SiH3N(CH3)2* → N(CH3)2* + SiH3* on Co-precovered, Si-terminated CoSi2(111) (5.4 Co/nm²) (slab cell with a surface area of 1.12 nm²) was studied in rev-vdW-DF2, where its N-Si separation at the saddle point for the dissociating bond equals 3.08 Å, its TS imaginary mode frequency with a frozen slab (absolute value) equals 185 cm⁻¹, its net Bader charge of the adsorbate at the transition state equals -0.13 e and its change in forward activation energy on including zero-point energy equals -0.08 eV.

Within rev-vdW-DF2, the splitting of adsorbed SiHN(C(CH3)(NCH3))(CH3) into surface-bound SiH and N,N'-dimethylacetamidinate fragments on the (0001) face of cobalt (Me-amd: N,N'-dimethylacetamidinate) is found to have a N-Si separation at the saddle point for the dissociating bond of 2.60 Å, a TS imaginary mode frequency with a frozen slab (absolute value) of 89 cm⁻¹, a net Bader charge of the adsorbate at the transition state of -0.08 e and a change in forward activation energy on including zero-point energy of -0.03 eV.